Simulation summary

- CdZn2Te3 (space group Cc), holes: r²SCAN with spin–orbit coupling (S²σ/τ)_max at T = 300 K 5.7 ×10¹⁰ W/(m K² s), (S²σ/τ)_max at T = 600 K 16 ×10¹⁰ W/(m K² s), (S²σ/τ)_max at T = 900 K 29 ×10¹⁰ W/(m K² s)
- Ca2BiTaO6 (space group Cmc21), at 300 K: r2SCAN phonon frequency below which 50% of the heat is carried 40 cm⁻¹, phonon frequency below which 90% of the heat is carried 353 cm⁻¹
- CuP4N7 (space group Pmn21), holes: HSE06 with spin–orbit coupling absolute Seebeck coefficient S(T = 600 K) at doping level N = 1e+18 cm⁻³ 767 uV/K, absolute Seebeck coefficient S(T = 600 K) at doping level N = 1e+19 cm⁻³ 568 uV/K, absolute Seebeck coefficient S(T = 600 K) at doping level N = 1e+20 cm⁻³ 370 uV/K, absolute Seebeck coefficient S(T = 600 K) at doping level N = 1e+21 cm⁻³ 170 uV/K
- O3SeZn (space group Pnma), positive charge carriers (holes): HSE06 with spin–orbit coupling (S²σ/τ)_max at T = 300 K 11 ×10¹⁰ W/(m K² s), (S²σ/τ)_max at T = 600 K 27 ×10¹⁰ W/(m K² s), (S²σ/τ)_max at T = 900 K 37 ×10¹⁰ W/(m K² s)